Calculated properties

O vacancy near the amorphous Al<sub>2</sub>O<sub>3</sub>/amorphous SiO<sub>2</sub> interface, 0.5 Å from interface 1 in a-SiO<sub>2</sub>, coordinated by 1 Al and 1 Si | DFT (r2SCAN) (remark: one site in one model; a metastable level in HSE06; a lower state of another sort isn't counted; the same calculation in HSE06 missed its lab check) | transition level above valence band of amorphous Al2O3 (+2/+1): 1.63 eV